Calculated properties

| formula | case | functional | maximum Co–P bond distance in the adsorbate [Å] | maximum F–P bond distance in the adsorbate [Å] | r(Co–H) within the adsorbate [Å] |
|---|---|---|---|---|---|
| CoH(PF3)4 adsorbed on Co/Si-terminated CoSi(100) precovered with 6.4 Cl per nm² | 1.56 nm² cell | rev-vdW-DF2 | 2.07 | 1.58 | 1.49 |